First-principles data

Within r2SCAN meta-GGA, CaTaNbRu3 (I4/mmm) is found to have a heat of formation of -0.29 eV/atom. HfZr2CN2 (I4/mmm) was studied in DFT (PBEsol), where its heat of formation equals -1.65 eV/atom. Ge6SnSe8 (R-3) was studied in SOGGA (remark: doubtful: it includes the strain energy of another functional's geometry), where its heat of formation equals -0.19 eV/atom. beta-quartz GeO2 (P6_222) was studied in DFT-LDA (remark: doubtful: it includes the strain energy of another functional's geometry), where its heat of formation equals -1.75 eV/atom. Measurements on GeO2 (phase not stated) find a formation enthalpy of -580 kJ/mol (298 K). Within DFT (PBEsol), Ca2Cu2Ga (C2/c) is found to have a heat of formation of -0.27 eV/atom. Li4SeO5 (C2/c) was studied in DFT-LDA (remark: doubtful: it includes the strain energy of another functional's geometry), where its heat of formation equals -1.74 eV/atom. AcCuF6 (R-3m) was studied in r2SCAN meta-GGA, where its heat of formation equals -3.13 eV/atom. Within MACE-MPA-0 (machine-learned potential), La2Ni3PdAu3 (Cm) is found to have a heat of formation of -0.52 eV/atom. Y5Sc3As2P6 (R-3m) was studied in DFT-LDA (remark: doubtful: it includes the strain energy of another functional's geometry), where its heat of formation equals -1.62 eV/atom. Ti2CAs (R-3m) was studied in HSE06 hybrid DFT (remark: doubtful: it includes the strain energy of another functional's geometry), where its heat of formation equals -0.94 eV/atom. Mg5ZnGe3O12 (P1) was studied in r2SCAN meta-GGA, where its heat of formation equals -2.38 eV/atom. ordered Ba0.125Ca0.375Sr0.5Cd (R3m) was studied in PET-OMat-S (machine-learned potential), where its heat of formation equals -0.22 eV/atom. Mg3Au2In (P4/mmm) was studied in HSE06 hybrid DFT (remark: doubtful: it includes the strain energy of another functional's geometry), where its heat of formation equals -0.44 eV/atom. Within DFT (PBEsol), Ti2W2CrMoCo10 (Imm2) is found to have a heat of formation of -0.11 eV/atom. Within r²SCAN+rVV10, Y2NBi (P4/nmm) is found to have a heat of formation of -1.56 eV/atom. Ti3Ga (Pmmn) was studied in PET-OMat-S (machine-learned potential), where its heat of formation equals -0.31 eV/atom. Within r2SCAN meta-GGA, ordered Cs1.5Na0.5LaRuO6 (P-4m2) is found to have a heat of formation of -1.86 eV/atom. Within r2SCAN meta-GGA, V2W5 (C2/m) is found to have a heat of formation of -0.09 eV/atom. Within PET-MAD-S 1.6 (machine-learned potential), Ir2RhS8 (P-1) is found to have a heat of formation of -0.49 eV/atom. Within MS2, BaTiSe3 (P3m1) (remark: doubtful: it includes the strain energy of another functional's geometry) is found to have a heat of formation of -1.29 eV/atom. ordered In0.25Ga0.75As0.375P0.125Sb0.5 (Fmm2) was studied in PET-OMat-S (machine-learned potential), where its heat of formation equals -0.19 eV/atom. Within SG4, ordered Sc2In0.5Al0.25Ga0.25 (Imm2) (remark: doubtful: it includes the strain energy of another functional's geometry) is found to have a heat of formation of -0.42 eV/atom. Within LAK, Sr2SnSb2 (Cmc2_1) (remark: doubtful: it includes the strain energy of another functional's geometry) is found to have a heat of formation of -0.75 eV/atom. Rb2PtTe2 (Immm) was studied in BEEF-vdW (remark: doubtful: it includes the strain energy of another functional's geometry), where its heat of formation equals -0.82 eV/atom.